First-principles data

crystal	space group	theory	result
BaPdSn3	I4mm	r2SCAN	heat of formation -0.67 eV per atom
silver tetrafluoroaurate	I4/mcm	r2SCAN	ε$_∞$ (r2SCAN) 3.21